First-principles data

With HSEsol, we obtain for trigonal Ru₃RhCo₆ (space group P3m1) (uniaxially strained by +1.5% along [1-100]) a spin polarisation near the Fermi level of -17.71 % and a largest spin moment on one atom of 2.227 μB.